{"formula": "SrThAs2", "sg": "R-3m, #166", "xc": "r2SCAN with spin–orbit coupling", "r2SCAN+SOC band gap [eV]": 0.57}
{"formula": "Mg3CuGa2", "sg": "Ibam", "xc": "r2SCAN", "CIELAB lightness": 88, "CIELAB a* (+ red, − green)": -3, "CIELAB b*": -3, "CIE 1976 a,b chroma": 5}
{"formula": "sodium hydrazinidoborane (NaBN2H6)", "sg": "P2_1/c, #14", "xc": "r2SCAN", "2p orbital population per B atom (occupied states)": 2.4, "occupied B 2p band center relative to the valence band maximum [eV]": -2.84, "2p orbital population per N atom (occupied states)": 3.8, "occupied N 2p band center relative to the valence band maximum [eV]": -4.16, "1s orbital population per H atom (occupied states)": 0.8, "occupied H 1s band center relative to the valence band maximum [eV]": -4.12}
{"formula": "BaGdAgTe2Se", "sg": "Cmcm, #63", "xc": "r2SCAN+rVV10", "ΔE to next VB (same spin) [eV]": 0.01}
{"formula": "Gd2Co17", "sg": "R-3m", "xc": "r2SCAN", "unscreened plasma energy of the conduction electrons [eV]": 3.61, "lowest volume plasmon energy E_p [eV]": 9.08, "localized surface plasmon resonance quality factor −ε_1/ε_2 at 633 nm": 0.08, "absorptance averaged over the solar spectrum in the opaque limit [%]": 35, "visible transmittance T_vis at a film thickness of 10 nm [%]": 19, "width of the energy range where the principal components of Re ε differ in sign [eV]": 0.00}
{"formula": "Zr2NiCu3Si4", "sg": "P-4m2, #115", "xc": "r2SCAN", "CIELAB lightness": 77, "CIELAB a* (+ red, − green)": 1, "CIELAB b*": 2, "CIE 1976 a,b chroma": 2}
{"formula": "TlBiMn2Cl8", "sg": "P-1, #2", "xc": "r2SCAN+U+rVV10 shifted to the HSE06 gap", "threshold energy for direct absorption of 1 per micrometer [eV]": 4.06, "calculated offset of the absorption onset above the band gap [eV]": 0.09, "threshold energy for direct absorption of 10 per micrometer [eV]": 4.36, "589 nm absorption coefficient due to k-conserving transitions [per μm]": 0.00, "η_max of an ideal 0.5 μm thick solar cell (direct transitions only) [%]": 0.0}
{"formula": "Ca2TiO4", "sg": "Fddd, #70", "xc": "r2SCAN", "electron DOS mass m_de [m_e]": 0.70, "effective density of states in the conduction band at 300 K [cm^-3]": 1.5e+19, "E_CB2 − E_CB1 [eV]": 0.91, "hole effective mass [m_e]": 3.3, "m*_DOS,h [m_e]": 5.2, "hole effective density of states (Nv) at 300 K [cm^-3]": 2.9e+20}
{"formula": "HfZrTiNi3PdAs4", "sg": "Pm", "xc": "r2SCAN", "average QTAIM atomic volume of Hf [Å^3]": 13.5, "average QTAIM atomic volume of Zr [Å^3]": 13.6, "average QTAIM atomic volume of Ti [Å^3]": 10.3, "average QTAIM atomic volume of Ni [Å^3]": 13.1, "average QTAIM atomic volume of Pd [Å^3]": 16.9, "average QTAIM atomic volume of As [Å^3]": 20.3}
{"formula": "Sr2IrZn3", "sg": "Fmmm", "xc": "r2SCAN", "average Bader charge of Sr [e]": 1.36, "average Bader charge of Ir [e]": -1.58, "average Bader charge of Zn [e]": -0.38}
{"formula": "BaMgAsF", "sg": "P4/nmm, #129", "xc": "r2SCAN", "average Bader charge of Ba [e]": 1.57, "average Bader charge of Mg [e]": 1.58, "average Bader charge of As [e]": -2.29, "average Bader charge of F [e]": -0.86}
{"formula": "Sr2Cu2CmRuO9", "sg": "P3m1", "xc": "r2SCAN", "magnetic moment per Cm site [μB]": 6.58, "site-resolved magnetic moment (Ru) [μB]": -1.48}
{"formula": "Pr2GeI2", "sg": "P-3m1, #164", "xc": "r2SCAN+rVV10", "ΔE_f [eV atom⁻¹]": -1.4}
{"formula": "C26H20N2O4S4", "sg": "P-1", "xc": "r2SCAN+rVV10", "average Bader charge of C [e]": 0.20, "average Bader charge of H [e]": 0.05, "average Bader charge of O [e]": -1.21, "average Bader charge of N [e]": -1.26, "average Bader charge of S [e]": 0.29}
{"formula": "Sc3Ni2Ga3", "sg": "P-62m, #189", "xc": "r2SCAN", "CIELAB lightness": 78, "CIELAB a* (+ red, − green)": 4, "CIELAB b*": 3, "CIE 1976 a,b chroma": 5}
{"formula": "VNi15Ge4", "sg": "P4/mmm", "xc": "r2SCAN", "Ni–Ni nearest-neighbor distance [Å]": 2.46, "nearest-neighbour bond length d(V–Ni) [Å]": 2.46, "nearest-neighbour bond length d(Ni–Ge) [Å]": 2.47}